DFT results

orthorhombic Ta2CaO6 | DFT-HSE06 | calculated Eg: 5.1 eV; vs measured: Ta2CaO6 (phase not stated): band gap 4.0 eV
TiLu2O5 [Cmcm, No. 63] | HSE06+D3 | calculated Eg: 4.9 eV
GaCa3As3 [Pnma, No. 62] | DD-r2SCANH with spin-orbit coupling | calculated Eg: 1.1 eV
Cd2Ge2AsP3 [C2, No. 5] | DFT-HSE06 | calculated Eg: 1.4 eV
K2GeSe4 [P2_1/c, No. 14] | DFT-HSE06 | calculated Eg: 2.7 eV
NbBi6O12 [R-3, No. 148] | DFT-PBEsol | calculated Eg: 0.0 eV
ZrCs2Se3 [Cmcm, No. 63] | DD-RSH-CAM with spin-orbit coupling | calculated Eg: 3.0 eV